First-principles data

crystal & space group & method & result \\
\hline
TaCo4Al5 & P4/mmm & r2SCAN meta-GGA & D(E) averaged from about 0.2 eV below to about 0.2 eV above EF 0.398 states/eV per atom; GH 125.7 GPa; Young's modulus (Voigt–Reuss–Hill average) 308.9 GPa; elastic stiffness c11 347.4 GPa; elastic stiffness c12 106.2 GPa; elastic stiffness c13 127.3 GPa \\
Ba2Mo2NO5 & P4/mmm & r2SCAN+rVV10 & D(E) averaged from about 0.2 eV below to about 0.2 eV above EF 0.251 states/eV per atom \\
YRh2AlGe & P4/nmm & HSE06 hybrid DFT & D(E) averaged from about 0.2 eV below to about 0.2 eV above EF 0.435 states/eV per atom \\
InSbSTe2 & Cm & vdW-DF-C09 & D(E) averaged from about 0.2 eV below to about 0.2 eV above EF 0.481 states/eV per atom \\